Calculated properties

PET-OMat-S (machine-learned potential) predicts that AlNiCu [Imma] (remark: without LO-TO splitting) has an ω$_{max}$(Γ) of 409 cm^-1.

r2SCAN meta-GGA predicts that Ba3SrHf4O12 [Amm2] (+1.2% biaxial strain in the (001) plane) (remark: without LO-TO splitting) has an ω$_{max}$(Γ) of 811 cm^-1.

r2SCAN meta-GGA gives BeCd$_3$Te$_4$ [Amm2] (remark: without LO-TO splitting) an ω$_{max}$(Γ) of 393 cm^-1.

r2SCAN meta-GGA gives Sr$_3$BeN$_2$O [P4/mmm] (remark: without LO-TO splitting) an ω$_{max}$(Γ) of 1224 cm^-1.